PBEsol gives CsRbLi2SSe (Amm2) a calculated minimum direct band gap of 1.817 eV. r²SCAN gives Ti$_{2}$Mo$_{2}$AgCu$_{5}$ (P4mm, No. 99) a magnetization M of 0.07 μ_B/atom.